When CH3CH2CH2CH(ads) on Ru(10-15) is calculated with rev-vdW-DF2, the net adsorbate charge (Bader partitioning of the electron density) is -0.31 e, the Δφ on adsorption at 1.35 nm² per adsorbate is -0.47 eV and the highest adsorbate normal-mode frequency (harmonic approximation) is 3006 1/cm.

When the reaction WCp2* + O* → W(cyclo[CCHCHCHCH])(Cp)* + OH* on W(110) is calculated with RPBE//rev-vdW-DF2 (remark: this method puts whole depositions too far uphill), the reaction energy with each species adsorbed separately is 0.45 eV.

When SiH3Cl* → SiH3* + Cl* on the Si-terminated tetragonal MoSi2(112) surface is calculated with rev-vdW-DF2, the dTS(Si-Cl), breaking bond is 2.28 Å, the imaginary frequency of the transition state (magnitude, rigid slab) is 156 1/cm, the transition-state net Bader charge of the adsorbate is -0.17 e and the zero-point vibrational energy correction to the forward reaction barrier is -0.03 eV.

We ran HSE06-D3//r²SCAN+rVV10 on W(CO)6 adsorbed on Ge(100)-(2×1), with one Cl on each dimer atom (coverage 0.78 per nm², intact) (remark: not checked against measurements) and found that its Ead (negative values indicate attraction to the surface) is -0.53 eV.

When interstitial Ta in BN [F-43m] (with the pure elements as reservoirs) is calculated with HSE06 (remark: a lower state may be missing; not converged with the cell's size; the guest may have taken a host atom's site; a hybrid suits this metal reservoir poorly; not checked against measurements), the ΔHf (EF = E_VBM + Eg/2) is 19.27 eV, the most stable charge state with the Fermi level at midgap is 1 e and the formation energy in the +1 charge state with the Fermi level at the valence band maximum is 16.38 eV.

When an O atom (bonded to 3 In and 1 Zn at 1.99 to 2.35 Å) in amorphous oxide of In and Zn in the atomic ratio 1:2 (quenched sample no. 2, free of defects) is calculated with r2SCAN (remark: such values missed their lab check; a learned potential made the glass), the C_Q (e²qQ/h) of ¹⁷O is 2.19 MHz and the EFG asymmetry parameter η is 0.44.

When a single In_Si defect 2.5 Å beneath the Si-terminated t-WSi2(112) surface is calculated with BEEF-vdW on rescaled rev-vdW-DF2 geometries (remark: the same calculation in rev-vdW-DF2 missed its lab check on pure metals; metastable, as a structure with a displaced host atom lies over 1 eV lower), the ΔE for host + InH3(g) → host with In in place of one Si + 3/2 H2(g) + Si(s) is 0.83 eV and the seg. energy (ref. like site at depth 4.4 Å, negative favors this site) is 0.25 eV.

We ran HSE06 on r²SCAN geometries on an H atom (neighbours Zn at 1.60 Å (which has 3 O), Zn at 1.73 Å (4 O); nearest O at 2.53 and 2.55 Å) at interstitial H (charge -1; as H on metal; nearest metals Zn at 1.6 Å, Zn at 1.7 Å, Ga at 2.7 Å, Zn at 3.1 Å and In at 3.1 Å) in reduced-density amorphous InGaZnO4 (ρ = 5.24 g cm⁻³) (remark: such values missed their lab check, which had only other elements; a learned potential made the glass; usually not the lowest form at this charge) and found that its ²H NMR quadrupolar coupling parameter C_Q is 0.091 MHz and its EFG asymmetry parameter η is 0.02.

We ran PBEsol on N migration along the Σ5 (210)[001] symmetric tilt grain boundary in fcc Rh (remark: the same calculation in r2SCAN missed its lab check) and found that its total activation energy for diffusion along [001] is 0.84 eV, its total activation energy for diffusion along [1-20] is 1.06 eV, its activation energy in the easiest direction minus the bulk value is -0.56 eV and its Ea,gb(min) − Ea,bulk + ΔE_seg is -1.78 eV.

When a Zn atom (bonded to 5 O; to 4 O without the defect; 3.60 Å from the defect) at interstitial H (charge -1; as H on metal; nearest metals In at 1.7 Å, In at 2.1 Å, In at 3.1 Å, Ga at 3.2 Å and Ga at 3.4 Å) in amorphous In-Ga-Zn oxide (In:Ga:Zn = 4:1:1) is calculated with LAK on r²SCAN geometries (remark: such values missed their lab check; a learned potential made the glass; usually not the lowest form at this charge; the sign means little, as η is near 1), the ⁶⁷Zn NMR quadrupolar coupling parameter C_Q is 25.2 MHz.

We ran r2SCAN on an O atom (bonded to 1 In and 3 Zn; 3.10 Å from the defect) at an O vacancy holding one H (charge +1; as H on metal; the missing O was bonded to 1 In and 3 Zn; nearest metals Zn at 1.9 Å, Zn at 2.0 Å, Zn at 2.2 Å, In at 2.4 Å and Zn at 3.0 Å) in amorphous oxide of In and Zn in the atomic ratio 1:1 (remark: not checked against measurements; a learned potential made the glass; without the cell's charged background, about 0.2 eV higher per unit of positive charge; with the core hole its sign may differ) and found that its initial-state O 1s core-level shift (CLS) from the mean O binding energy in the defect-free film is -0.04 eV and its initial-state oxygen 1s core-electron binding energy minus that of the same atom without the defect is 0.12 eV.

When V_O-S_O in alpha-Al2O3 (lowest-energy state along the hop path) is calculated with r2SCAN (remark: a rival form or path lies close; not checked against measurements), the relaxation volume for q = +2, EF at the VBM is 16.3 Å³ and the relaxation volume ΔV_rel of the +2 charge state, Fermi energy at the conduction band edge is 32.2 Å³.

When perovskite-phase SrTiO3 with Ba occupying 3 of the Sr sites in 4 formula units (lowest arrangement found, (110) film clamped to the lattice of SrRuO3, space group Pmm2, pseudocubic axes a ≤ b) is calculated with LDA (remark: the same calculation in PBEsol on the r2SCAN+rVV10 structure missed its lab check; for one orientation of the dopants), the optical dielectric constant ε_opt (E ∥ a) is 6.30, the ion-clamped dielectric constant along b is 6.30 and the clamped-ion dielectric constant in the c direction is 6.55.

We ran CCSD(T)//PBE0-D3(BJ) on the gas-phase reaction GaH2(OH) → GaH2 + OH (remark: not checked against measurements) and found that its bond dissociation enthalpy, ΔH_298 is 456.9 kJ/mol.

We ran HSE06 on Zr_Ge in zincblende Ge0.5Si0.5 [F-43m] and found that its nearest-neighbor Zr-Si distance (charge state 0) is 2.52 Å and its Δr(Zr) from the lattice site, q = 0 is 0.96 Å.

We ran transition-state theory on rev-vdW-DF2//r²SCAN+rVV10 on the reaction N-H* + AlHMe2 → N-AlHMe* + CH4 (AlHMe2 = hydridodimethylaluminium) on a-Si3N4 with 4.3 NH2/nm² and 4.3 NH/nm² (cell footprint 1.16 nm², gas pressure set to 10 Pa) (remark: this method missed its lab check on sticking probabilities; a higher saddle may lie on the way; its edge-sharing tetrahedra may be unusually reactive; one patch of a glass that a learned potential made; the slab has a lower form; with estimated vibrations) and found that its log10 of the site-normalized net reaction rate in s⁻¹ at 150 °C, with competing channels neglected is 0.7, its log10 of the site-normalized net reaction rate in s⁻¹ at 250 °C, with competing channels neglected is 3.0, its log10 of the site-normalized net reaction rate in s⁻¹ at 350 °C, with competing channels neglected is 3.0 and its log10 of the site-normalized net reaction rate in s⁻¹ at 450 °C, with competing channels neglected is 2.4.